compound; space group; case; functional; workfunction [eV]
AlTi₂ (10-10); #189; film thickness 17.3 Å; DFT (r2SCAN); 3.41